First-principles data

* IrO2 [P42/mnm], -4.5% uniaxial strain along [001]: DFT-PBE density of states within about 0.2 eV of the Fermi level 0.479 states/eV per atom
* Ba2CaNb3O9 [Cmmm], ε_[100] = +1%, uniaxial: DFT-PBE density of states within about 0.4 eV of the Fermi level 0.236 states/eV per atom
* TiClF [P63/mmc]: MACE-MPA-0 (machine-learned potential) volume 24.0 Å³/atom
* double perovskite LiLa2RuO6, ε_[010] = +1.5%, uniaxial: DFT-r2SCAN (remark: not the ground state) net magnetic moment 0.30 μB/atom
* Ca3CuVO6 [C2/c]: PBE+U lattice constant a 8.983 Å, lattice constant b 9.286 Å, lattice constant c 6.517 Å, β of the conventional cell 92.50 °
* GaAl3As4 [Cm], +4.5% shear strain between [001] and [010]: DFT-r2SCAN hole mass (harmonic mean over directions) 0.271 m_e, energy relative to the unstrained cell 6.560 meV/atom, shear stress 2.038 GPa
* Pb2SiGe3 [P3m1]: SevenNet-l3i5 (machine-learned potential) volume 28.6 Å³/atom
* YSc2AlN4 [I4/mmm], ε_[100] = +2%, uniaxial: DFT-PBEsol energy relative to the unstrained cell 3.981 meV/atom, uniaxial stress, positive in tension 5.539 GPa